{"formula": "Al₃Sc intermetallic", "sg": "Pm-3m", "case": "one I atom captured by the Sc monovacancy, 3 Sc and 9 Al neighbouring I, after migration of one Al from its own sublattice to that of Sc, energy to create the vacancy included, I supplied by HI liberating H₂, Sc removed to a pure Sc reservoir", "xc": "r2SCAN", "remark": "not checked against measurements", "solution energy (without zero-point energy) [eV]": 5.67, "solution energy (with zero-point energy) [eV]": 5.68}
{"formula": "organosilicate glass (SiCOH) with two methyl groups to three Si (modelled as Si27C18O45H54)", "case": "one CH4 molecule, at one cell's lowest site, centred 2.85 Å from the nearest atom of the undisturbed glass, closest contact H to H 2.64 Å", "xc": "rev-vdW-DF2 on r2SCAN+rVV10 geometries", "remark": "not checked against measurements; the glass is a bond-switching model", "solution energy (from the free gas, negative if bound) [eV]": -0.24}
{"formula": "nickel silicide NiSi", "sg": "Pnma", "case": "W dopant on a Ni site, chemical potentials bounded by the elemental phases or spontaneous vacancy formation, competing compounds not considered", "xc": "optB86b-vdW on r2SCAN geometries", "remark": "not checked against measurements", "solution energy (Ni-rich, W from bulk W) [eV]": 1.95, "solution energy (Si-rich, W from bulk W) [eV]": 0.97}
{"formula": "tantalum nitride TaN", "sg": "P-6m2", "case": "Co interstitial", "xc": "r2SCAN", "remark": "not checked against measurements", "solution energy (against bulk Co) [eV]": 6.79}
{"formula": "Nb", "sg": "Im-3m", "case": "Cu interstitial", "xc": "PBEsol on r2SCAN geometries", "remark": "not checked against measurements", "solution energy (against bulk Cu) [eV]": 3.05}
{"formula": "amorphous SiOCN with 11% H (modelled as Si40O40N18C10H14)", "case": "one He atom, at one cell's lowest site, centred 2.88 Å from the nearest atom of the undisturbed glass, closest contact He to H 2.87 Å", "xc": "r2SCAN on r2SCAN+rVV10 geometries", "remark": "not checked against measurements; the glass is a bond-switching model", "solution energy (from the free gas, negative if bound) [eV]": -0.01}
{"formula": "Ag", "sg": "Fm-3m", "case": "interstitial O, most stable site, O next to 6 Ag, O taken from H2O with release of H2", "xc": "r2SCAN+rVV10 on rescaled r2SCAN geometries", "remark": "the same calculation in r2SCAN missed its lab check on heats of solution", "solution energy (without zero-point energy) [eV]": 2.49, "solution energy (with zero-point energy from r2SCAN) [eV]": 2.25}
{"formula": "zirconium nitride ZrN", "sg": "Fm-3m", "case": "Sn dopant on a N site, chemical potentials bounded by the elemental phases or spontaneous vacancy formation, competing compounds not considered", "xc": "PBEsol on r2SCAN geometries", "remark": "not checked against measurements", "solution energy (Zr-rich, Sn from bulk Sn) [eV]": 6.69, "solution energy (N-rich, Sn from bulk Sn) [eV]": 9.67}
{"formula": "W", "sg": "Im-3m", "case": "N–vacancy complex, vacancy creation plus N insertion beside 5 W, NH₃ dissociating to supply N and give off H₂", "xc": "r2SCAN+rVV10 on rescaled r2SCAN geometries", "remark": "not checked against measurements", "solution energy (without zero-point energy) [eV]": 3.41, "solution energy (with zero-point energy from r2SCAN) [eV]": 2.99}
{"formula": "added Zn atom in a-SiN:H (H content 20 at.%)", "case": "net charge +1, Fermi energy at midgap, cell average over ground-state sites", "xc": "r2SCAN+rVV10 on r2SCAN geometries", "remark": "not checked against measurements; the glass is a bond-switching model; the guest binds to a flaw of the glass in some cells", "solution energy (against bulk Zn) [eV]": 1.91, "solution energy (against a free Zn atom) [eV]": 0.22}
{"formula": "one additional Mg atom in normal-density a-SiO₂ (bond-switching model)", "case": "net charge +1, Fermi energy at midgap, cell average over ground-state sites", "xc": "PBEsol on r2SCAN geometries", "remark": "not checked against measurements; the glass is a bond-switching model", "solution energy (against bulk Mg) [eV]": 0.70, "solution energy (against a free Mg atom) [eV]": -1.01}
{"formula": "hydrogenated amorphous silicon nitride (SiN:H) with 20% H (modelled as Si44N62H26)", "case": "one HF molecule, at one cell's lowest site, centred 2.15 Å from the nearest atom of the undisturbed glass, closest contact H to N 1.58 Å", "xc": "r2SCAN+rVV10", "remark": "not checked against measurements; the glass is a bond-switching model; for the intact gas, which may also react with the glass", "solution energy (from the free gas, negative if bound) [eV]": -0.93, "zero-point correction to the solution energy [eV]": 0.05}
{"formula": "tantalum nitride Ta₂N", "sg": "P-31m", "case": "Mn dopant on a N site, lowest-energy inequivalent site", "xc": "optB86b-vdW on r2SCAN geometries", "remark": "not checked against measurements", "solution energy (against bulk Mn and N2) [eV]": 6.71}
{"formula": "SiO₂ glass of ordinary density modelled by the bond-switching method", "case": "one Ar atom, lowest-energy site in one cell, centered 3.22 Å from the nearest atom of the pristine glass, shortest contact Ar–O 3.24 Å", "xc": "rev-vdW-DF2 on r2SCAN+rVV10 geometries", "remark": "not checked against measurements; the glass is a bond-switching model", "solution energy (from the free gas, negative if bound) [eV]": -0.22}
{"formula": "titanium nitride TiN", "sg": "Fm-3m", "case": "Ag interstitial", "xc": "PBEsol on r2SCAN geometries", "remark": "not checked against measurements", "solution energy (against bulk Ag) [eV]": 12.56}
{"formula": "RuO2", "sg": "P42/mnm", "case": "H trapped at a vacancy of Ru, H next to 1 O, including the vacancy's formation, H taken from H2 gas, removed Ru referred to the pure element", "xc": "r2SCAN+rVV10 on rescaled r2SCAN geometries", "remark": "not checked against measurements; run without spin, though r2SCAN would give the crystal moments", "solution energy (without zero-point energy) [eV]": 2.32}